DFT results

| formula | space group | case | theory | remark | A$_{iso}$(³¹P) [MHz] | anisotropic part of the ³¹P hyperfine tensor, (A∥ − a$_{iso}$)/2 [MHz] |
|---|---|---|---|---|---|---|
| zinc-blende gallium phosphide | - | Ru substituting for Ga ($\mathrm{Ru_{Ga}}$), charge -1, spin 1, about C3v symmetry, nucleus: P with 4 Ga at 2.36 to 2.38 Å, 5.98 Å from the atom with the most spin, mean of 3 alike | PBEsol on HSE06 geometries | the ground state is unsure; the isotropic part lacks core polarization; in a test radical the isotropic part was over 25% off the all-electron value | 19.7 | 1.35 |
| zinc-blende InP | F-43m | In on P's site, charge -1, spin 1/2, about Cs symmetry, nucleus: P with 4 In at 2.54 to 2.57 Å, 4.32 Å from the atom with the most spin | DD-PBE0 on HSE06 geometries | the isotropic part lacks core polarization | 40.3 | 12.9 |